Calculations on a sheet of WTeS (No. 12) (1 layer) with HSE06@PBE yield a calculated energy gap of 1.8 eV.
Calculations on a (10-10)-oriented surface of cadmium magnesium zinc oxide Cd<sub>3</sub>MgZn<sub>2</sub>O<sub>6</sub> (No. 157) (15.2 Å film) with DFT (PBEsol) yield a calculated energy gap of 0.7 eV.